trigonal GeBi2Sb2Te7 (space group P-3m1, #164)
functional: r²SCAN
remark: doubtful: it includes the strain energy of another functional's geometry
E_form: -0.15 eV/atom

monoclinic GeTi2O6 (space group C2, #5)
functional: AM05
remark: doubtful: it includes the strain energy of another functional's geometry
E_form: -2.52 eV/atom

Mn2Ni (space group I4/mmm)
functional: PET-OMat-S (machine-learned potential)
remark: not the ground state
E_form: 0.01 eV/atom

In4PAsSb2 (space group Cm)
functional: GGA-PBEsol
E_form: -0.10 eV/atom

tetragonal AuInO (space group P4/mmm, #123)
functional: SevenNet-0 (machine-learned potential)
remark: doubtful: it relaxed to a cell whose proportions differ from the given one's by over 8%
E_form: -0.07 eV/atom

W2TeO9 (space group P4/mmm)
functional: r²SCAN
E_form: -1.81 eV/atom

cubic ScPb2TaO6 (space group Fm-3m)
functional: GGA-PBE
E_form: -2.36 eV/atom

Sc2GaAl2N5 (space group Imm2)
functional: GGA-PBEsol
E_form: -1.35 eV/atom

hexagonal Au2PtIr (space group P-6m2, #187)
functional: r²SCAN
E_form: 0.27 eV/atom

orthorhombic Mo2NbSi6 (space group C222, #21)
functional: MACE-MPA-0 (machine-learned potential)
E_form: -0.51 eV/atom

rhombohedral BeCd4Mg2Se7 (space group R3m, #160)
functional: GGA-PBEsol
E_form: -0.73 eV/atom

orthorhombic MoEuBC (space group Pnma, #62)
functional: PBE+U
E_form: 0.10 eV/atom